Computed values

surface reaction MoI4* → MoI3* + I* on silicon-terminated Mo3Si(110) precovered with 3.7 N(CH3)2/nm², in-plane cell area 1.35 nm²; rev-vdW-DF2 (remark: the barrier may be too high, as the path starts above the reactants' lowest state; the layer rearranges into a higher form than its reference, and a lower one may exist; the search may have missed a lower arrangement of the layer); molybdenum-iodine distance in the activated complex (bond being broken): 3.80 Å; imaginary frequency of the transition state (magnitude, rigid slab): 17 cm⁻¹; net charge on the adsorbate at the saddle point (Bader partitioning): -0.88 e; zero-point energy correction to the forward activation energy: -0.01 eV